r2SCAN predicts that a free-standing 2D crystal of HfSSe has a nearest-neighbor distance averaged over all atoms of 2.584 Å, a vertical height h between the lowest and highest atoms of 2.974 Å, a unit-cell parameter a of 3.703 Å and a mean distance between the hafnium site and the 6 closest atoms of 2.606 Å.